compound; symmetry; system; method; remark; result
CsBa2BiI2; P-3m1; -; r²SCAN+rVV10; -; formation enthalpy -1.64 eV per atom
La11Rh4In9; Cmmm; -; r²SCAN; -; "density 7.39 g/cc; formation energy with respect to competing phases -27 meV atom⁻¹; cohesive energy per atom 4.36 eV per atom; Fermi-level density of states 0.70 per eV per atom"
Hf2Sb; P4/nmm; (111)-oriented surface; GGA-PBEsol; -; electron work function 4.01 eV
Sc3SbS6; C2/m; -; r²SCAN+rVV10; -; net magnetic moment μ 0.00 μ_B/atom
Y4TeS5; C2; -; HSE; -; "computed Eg (direct) 2.86 eV; computed band-gap energy (incl. SOC) 2.57 eV"
Ba3CoTa2O9 (barium cobalt tantalate); P-3m1; -; r²SCAN; -; "density 7.91 g/cc; formation energy with respect to competing phases -25 meV atom⁻¹; cohesive energy per atom 6.54 eV per atom"
Tl2TiO5; Pbam; -; HSE; -; computed bandgap 1.84 eV
MgBe3Te4; P63mc; -; r²SCAN+rVV10; -; bulk elastic modulus 53 GPa
CsSiF5; C2; -; r²SCAN+rVV10; -; bulk elastic modulus 11 GPa
Ag16Cd7SnSi8Se24S8; Cm; -; HSEsol; -; net magnetic moment μ 0.00 μ_B/atom
Nb7V8AsO32; P1; -; HSE; the magnetic order is undecided; net magnetic moment μ 0.17 μ_B/atom
MgSb2O6 (magnesium antimonate); P321; (30-32)-oriented surface; r²SCAN+rVV10; -; ionization energy 6.82 eV
Ta2Mo16H3Te24; P-1; (101) surface; r²SCAN; -; specific surface energy 0.38 J/m2
TlCu2Te2; I4/mmm; -; GGA-PBEsol; -; net magnetic moment μ 0.00 μ_B/atom
Ni7PtGa16S32; Cm; -; r²SCAN+rVV10; the magnetic order is undecided; "maximum magnetic moment on an individual atom 1.42 μB; saturation magnetization 0.13 T; E(lowest non-FM order) − E(FM) 0.0 meV per magnetic atom"
MnPd4In; P2/m; -; r²SCAN; -; bulk elastic modulus 150 GPa
Sc2CuAl; Fm-3m; -; r²SCAN; -; net magnetic moment μ 0.00 μ_B/atom
TlNb3O6; R-3; -; r²SCAN+rVV10; -; bulk elastic modulus 89 GPa
Ti2CoAl2Si; Cmcm; -; r²SCAN; -; "maximum magnetic moment on an individual atom 0.96 μB; saturation magnetization 0.35 T; magnitude of the spin polarisation P at the Fermi energy 4 %; E(lowest non-FM order) − E(FM) 31 meV per magnetic atom"
Cs2Sn2S3; C2/c; -; r²SCAN+rVV10; -; formation enthalpy -0.94 eV per atom
L12 YIn3; -; -; r²SCAN; -; net magnetic moment μ 0.00 μ_B/atom
Cs3LiCuCl5; Pnma; -; HSE; -; "computed Eg (direct) 4.63 eV; computed band-gap energy (incl. SOC) 4.61 eV"
BaMn3Ti18O38; R-3; -; r²SCAN+U; the magnetic order is undecided; net magnetic moment μ 0.18 μ_B/atom
WB2S4; P3m1; (11-20)-oriented surface; r²SCAN+rVV10; -; specific surface energy 1.74 J/m2
Fe5Co4; I4/mmm; -; r²SCAN; -; "maximum magnetic moment on an individual atom 3.09 μB; saturation magnetization 2.48 T; magnitude of the spin polarisation P at the Fermi energy 20 %; E(lowest non-FM order) − E(FM) 101 meV per magnetic atom"
ScHf2In2N2; P-3m1; no spin; r²SCAN; -; volume 16.5 Å^3/atom
Y2MgGeO6; R3; -; r²SCAN; -; formation enthalpy -3.09 eV per atom
ThVN3; Pm-3m; -; r²SCAN; -; "shear modulus G 130 GPa; tensile modulus 335 GPa"
TmNi2Ge2; I4/mmm; -; r²SCAN; 4f moments left out; net magnetic moment μ 0.00 μ_B/atom
Gd4V3O4Se5; R-3m; neutral vanadium-site vacancy (v(V)), V-rich; r²SCAN; -; defect formation energy 1.42 eV
Hg11Te12; Pmm2; -; r²SCAN+rVV10; -; "maximum magnetic moment on an individual atom 0.25 μB; saturation magnetization 0.00 T; magnitude of the spin polarisation P at the Fermi energy 0.00 %; E(lowest non-FM order) − E(FM) -8 meV per magnetic atom"
Ba2Sr2ZnTiSb2O12; R-3; -; r²SCAN+rVV10; -; "density 6.44 g/cc; formation energy with respect to competing phases 3 meV atom⁻¹; cohesive energy per atom 5.42 eV per atom"